First-principles data

ordered Mg1.5Zn1.5Al2N4 in C2
functional: DFT-r2SCAN
distance from magnesium to the closest atom in its first coordination shell: 2.060 Å
longest Mg bond length in the first coordination shell: 2.341 Å

Mg4ZrSnO8 in P2/m
functional: DFT-r2SCAN
distance from magnesium to the closest atom in its first coordination shell: 1.996 Å
longest Mg bond length in the first coordination shell: 2.272 Å

MgMo4Al in C2/m
functional: DFT-r2SCAN
distance from magnesium to the closest atom in its first coordination shell: 2.852 Å
longest Mg bond length in the first coordination shell: 3.263 Å

MgCd2SeTe2 in Cm
functional: DFT-PBEsol
distance from magnesium to the closest atom in its first coordination shell: 2.563 Å
longest Mg bond length in the first coordination shell: 2.793 Å